crystal, system, functional, remark, core-level Hf 4f7/2 binding-energy shift (relative to the substrate's own line) [eV]
"hydroxylated monoclinic HfO2(001), with 7.6 bridging OH per nm²", "surface Hf atom (bonded to 6 O, and to O of the adsorbate; 1.0 Å below the adsorbate-free surface's top heavy atom) beside the adsorbed product of the step O-H* + O-MoO2Cl* → (O)2MoO2* + HCl (earlier: MoO2Cl2 binds at O-H and loses Cl as HCl), coverage 0.95 per nm²", HSE06 ΔSCF on r²SCAN+rVV10 geometries, "its lab check passed, but had no case like this; the product may have lower forms; less sure for a transition metal in a compound", -0.02